Calculated properties

With B3LYP, we obtain for hexagonal As₄Nb₉S₈ (P-62m) a magnetic moment per atom of 0.00 Bohr magnetons per atom.

With DFT-r2SCAN, we obtain for IrO2 (P-3m1) a G of 42 GPa and an E-modulus of 105 GPa.

Calculations on orthorhombic Mg₂O₅W (Cmcm) with DFT-r2SCAN yield a compression modulus of 133 GPa.

With r²SCAN+rVV10, we obtain for rutile O₂Sn a G of 98 GPa and an E-modulus of 256 GPa. In experiments on it, the shear modulus is 101.8 GPa (cassiterite (rutile structure), 298 K, isotropic average) and the Young's modulus is 236 GPa (298 K).